First-principles data

crystal; space group; system; functional; result
HgTe2Zn; No. 122; -; HSE; magnetization M 0.0 Bohr magnetons per atom
NbRe4Ta5; No. 123; spin-orbit: if heavy; the bands' velocities (r2SCAN, with PBEsol's spin-orbit correction); Drude plasma frequency from r2SCAN, SOC-corrected where applicable 4.84 eV
TlBiO3; R3c; -; Slack's formula on r2SCAN's elastic constants; lattice thermal conductivity at 300 K from the Slack model 0.2 W/mK
PbSe4; P1; -; DEVSIM on a coarser mesh, from AMSET on HSE06's bands; "ring-oscillator nFET on-current Ion 619 μA/μm; pFET on-current in the ring oscillator 502 μA/μm"
Na2Ni5O10; No. 12; -; r2SCAN+U; bulk modulus 80 GPa
Au5Sc6; No. 71; -; r²SCAN; volume 21 Å³/atom
B2BeCN4; No. 31; temperature: 300; HSE; phonon thermal conductivity along c at 300 K from Boltzmann transport calculations with the HSE06 hybrid functional 529.28 W/mK
Al3Co; No. 194; -; r²SCAN; "shear modulus of elasticity 80 GPa; tensile modulus 202 GPa"